{"formula": "hydroxylated m-ZrO₂(-111) with 4.5 bridging OH/nm²", "case": "reaction O-H* + Ru(tmm)(CO)3 → O-Ru(CO)3(tmm·H)* (Ru(tmm)(CO)3 = tricarbonyl(trimethylenemethane)ruthenium) at a full inhibitor layer of butanethiol (bound by BuSH + OH* → C4H9S* + H2O; 3.0 per nm²), less one molecule per cell,, 1.33 nm² cell, gas at 10 Pa", "xc": "transition-state theory on optB88-vdW//r²SCAN+rVV10", "remark": "not checked against measurements; an unconfirmed saddle; other bonds change too; the product can fall back, so it assumes a further step that takes 1 s; with estimated vibrations", "log₁₀ of the net reaction rate per surface site (s⁻¹) at 150 °C, side reactions ignored": -8.8, "log₁₀ of the net reaction rate per surface site (s⁻¹) at 250 °C, side reactions ignored": -9.7, "log₁₀ of the net reaction rate per surface site (s⁻¹) at 350 °C, side reactions ignored": -10.3}